{"compound": "TaI5* → TaI4* + I* on Al-terminated Al3Ta(110) with 5.7 I nm⁻² preadsorbed", "system": "1.4 nm² cell", "method": "r2SCAN+rVV10//rev-vdW-DF2", "remark": "the same calculation in rev-vdW-DF2 missed its lab check on clean surfaces' barriers; the layer rearranges into a higher form than its reference, and a lower one may exist; any barrier to entering the layer is left out; no saddle was found on the path", "E_max of the proposed path vs. gas-phase reactant [eV]": -0.14}
{"compound": "reaction SiH(CH3)3* → Si(CH3)3* + H* on Ru(0001) precovered with 1.3 hfac per nm²", "system": "1.59 nm² cell, hfac: hexafluoroacetylacetonate", "method": "optB88-vdW//rev-vdW-DF2", "remark": "the same calculation in rev-vdW-DF2 missed its lab check on clean surfaces' barriers; any barrier to entering the layer is left out; no saddle was found on the path", "E_max of the proposed path vs. gas-phase reactant [eV]": -1.40}
{"compound": "O3* → O2* + O* on Rh(111) already carrying 4.0 × 10¹⁴ Cl adatoms/cm²", "system": "1.01 nm² cell", "method": "optB88-vdW//rev-vdW-DF2", "remark": "the same calculation in rev-vdW-DF2 missed its lab check on clean surfaces' barriers; a stray imaginary mode, so a lower structure may lie near; any barrier to entering the layer is left out; no saddle was found on the path", "E_max of the proposed path vs. gas-phase reactant [eV]": -2.49}
{"compound": "Co(CO)3(NO)* dissociation to Co(CO)3* + NO* on Co-precovered CoAl(110) (Al/Co termination, 17.6 Co adatoms nm⁻²)", "system": "0.91 nm² cell", "method": "rev-vdW-DF2", "remark": "this method missed its lab check on clean surfaces' barriers; no saddle was found on the path", "E_max of the proposed path vs. gas-phase reactant [eV]": -3.31}
{"compound": "reaction AlCl3* → AlCl2* + Cl* on Al-terminated γ-TiAl(110) precovered with 19.0 Ti per nm²", "system": "1.37 nm² cell", "method": "optB88-vdW//rev-vdW-DF2", "remark": "the same calculation in rev-vdW-DF2 missed its lab check on clean surfaces' barriers; no saddle, as the path falls straight to the products; a reactant or product has no intact minimum; further bonds break past the saddle", "E_max of the proposed path vs. gas-phase reactant [eV]": -4.83}